Simulation summary

When Ge₂Hf₂Nb in P4/mbm is calculated with r2SCAN, the compression modulus is 159 GPa.
When HfGeTe4 in Cmc21 is calculated with r²SCAN+rVV10, the compression modulus is 29 GPa.
We ran r2SCAN on AsS₂Tm₃ in Immm and found that its compression modulus is 101 GPa.
We ran r²SCAN+rVV10 on CuGa₅Se₈ in P4̄2m and found that its compression modulus is 49 GPa.
We ran r2SCAN on ZrTi3C2 in P-3m1 and found that its compression modulus is 133 GPa.
We ran r2SCAN on N₃YZr₂ in P3̄m1 and found that its compression modulus is 231 GPa.
When O₄RaSn₃ in P6̄2c is calculated with r2SCAN, the compression modulus is 38 GPa.
When delta-InNi in Pm3̄m is calculated with r2SCAN, the compression modulus is 137 GPa.